First-principles data

Crystal, Space group, System, Method, Remark, Result
amorphous phase of In-Ga-Zn-O with 2:2:1 cation stoichiometry, -, "Zn atom (bonded to 4 O; 2.46 Å from the defect) at interstitial H (charge -1; as a hydroxyl; nearest metals Ga at 2.4 Å, In at 2.4 Å, Zn at 2.5 Å, Zn at 2.7 Å and In at 3.1 Å)", HSE06 on r2SCAN geometries, "such values missed their lab check; a learned potential made the glass; metals trap two of the electrons, and in HSE06 such forms are almost never as stable as charge +1; includes a lasting rearrangement of the glass", nuclear quadrupole coupling constant C_Q of ⁶⁷Zn -15.7 MHz
a-SiO2 slab with 4.1 surface OH per nm², -, "reaction [C6H4N3]* + MoCl5 → Cl* + [C6H4N3]MoCl4 at a full inhibitor layer of benzotriazole (bound by benzotriazole + OH* → C6H4N3* + H2O; 2.1 per nm²), less one molecule per cell,, 1.45 nm² surface unit cell, gas-phase pressure of 10 Pa", transition-state theory on HSE06-D3(BJ)//r2SCAN+rVV10, "not checked against measurements; from a constrained structure, not a true saddle; one patch of a glass that a learned potential made; the reference layer relaxed to a lower form; the slab has a lower form; with estimated vibrations", "log₁₀ of the net reaction rate per surface site (s⁻¹) at 250 °C, side reactions ignored -9.7; log₁₀ of the net reaction rate per surface site (s⁻¹) at 400 °C, side reactions ignored -7.8; log₁₀ of the net reaction rate per surface site (s⁻¹) at 550 °C, side reactions ignored -6.5"
low-density amorphous InGaZnO4 (5.53 g/cm³), -, "Zn atom (bonded to 4 O at 1.89 to 2.07 Å), quenched, defect-free, sample ID 5", LAK on r2SCAN geometries, such values missed their lab check; a learned potential made the glass, nuclear quadrupole coupling constant C_Q of ⁶⁷Zn -20.9 MHz
surface reaction CH2CHCO(ads) + O(ads) → CHCHCO(ads) + OH(ads) on Co(0001), -, -, harmonic transition-state theory on optB88-vdW//rev-vdW-DF2, the same calculation in rev-vdW-DF2 missed its lab check on barriers, "log10 of the forward rate constant in site⁻¹ s⁻¹ at 200 °C and unit coverages 2.2; log10 of the forward rate constant in site⁻¹ s⁻¹ at 300 °C and unit coverages 4.1; log10 of the forward rate constant in site⁻¹ s⁻¹ at 400 °C and unit coverages 5.5; lg(k_rev/s⁻¹) at 300 °C, site-normalised, unit coverages 5.3"
monoclinic hafnium oxide, P21/c, "sulfur incorporated on the oxygen sublattice (S_O), charge +2, on the O site with 3 Hf at 2.04 to 2.14 Å, atom: O with 1 S at 1.72 Å and 3 Hf at 2.15 to 2.27 Å, 1.7 Å from the defect", r2SCAN meta-GGA, -, ground-state q_Bader(O) -1.18 e; change in O Bader charge relative to the perfect crystal 0.11 e
the gas-phase reaction Hf(CH3)2Cp2 + Si(OH)(CH3)(OSiH3)2 → Hf(OSi(CH3)(OSiH3)2)(CH3)Cp2 + CH4, -, second reactant: a molecular model of a silanol beside a methyl; surface modeled: a low-k organosilicate, PBE0-D3(BJ)//ωB97X-D3(BJ), not checked against measurements, enthalpy of reaction at 298 K -203.3 kJ/mol
clean Mo(110) compared with amorphous SiO2 with an OH density of 4.1 nm⁻², -, "initial uptake of MoO2Br2 after the inhibitor bis(dimethylamino)dimethylsilane (100 Pa; a layer with a one-molecule gap in each cell wherever it stays), gas-phase precursor at a pressure of 10 Pa", transition-state theory on r2SCAN+rVV10 (no better than guessing on published processes), "this method missed its lab check on sticking probabilities; first steps on ideal surfaces, not a film's selectivity; one patch of a glass that a learned potential made; the slab has a lower form; this approach missed its lab check on selectivity; uptake on Mo(110) is rough", log10 of the relative uptake rate on Mo(110) versus SiO2 at 250 °C 4.4
cubic Laves phase YIr2, -, r²SCAN geometry, PBEsol + Boltzmann transport with a constant mean free path, not checked against measurements, "transverse ordinary magnetoresistance Δρ/ρ0 (three-axis mean, B × mean free path = 100 T·nm) 4.8 %; transverse ordinary magnetoresistance Δρ/ρ0 (three-axis mean, B × mean free path = 1000 T·nm) 94 %; orbital LMR at B × MFP = 100 T nm (mean of three axes) 1.3 %; orbital LMR at B × MFP = 1000 T nm (mean of three axes) 17 %"
gallium nitride (GaN), P63mc, "Fe replacing Ga at a mixed edge–screw threading dislocation with an a+c Burgers vector, slip vector 1/3⟨11-23⟩, slip plane (1-100), line sense [0001], minimum-energy core found, single defect in a cell 10.4 Å long along the line", HSE06 on r2SCAN geometries, the same calculation in r2SCAN missed its lab check in Si; may not be converged with the cell's size, "segregation energy to the dislocation for charge state 0, sign chosen so that positive means attraction 0.58 eV; segregation energy to the dislocation for charge state +1, sign chosen so that positive means attraction 1.72 eV"
silicon dangling bond back-bonded to one oxygen and two germanium atoms near the interface of HfO2/SiO2 on Si0.75Ge0.25(001) biaxially strained to match silicon, -, "0.4 Å deep in Si0.75Ge0.25 from interface 4, the bottom (001) face of Si0.75Ge0.25 in contact with SiO2", r2SCAN meta-GGA, one site in one model; the same calculation in HSE06 failed its lab check on Si and SiC, "E(0/-1) − EV, with EV of Si0.75Ge0.25 0.48 eV"
OH on Co/Si-terminated CoSi2(110), -, -, RPBE//rev-vdW-DF2, the same calculation in rev-vdW-DF2 missed its lab check, formation energy relative to H2O(g) and H2(g) -0.60 eV
post-reaction complex in the gas-phase reaction of MoO2Br2 with Si(OSiH3)3 to give MoOBr2 and Si(O)(OSiH3)3, -, "doublet; second reactant: a molecular model of an E′ centre, which is a threefold Si with an unpaired electron; surface modeled: silica", r2SCAN-D4//ωB97X-D3(BJ), not checked against measurements, relative enthalpy ΔH at 298 K (isolated reactants taken as zero) -282.8 kJ/mol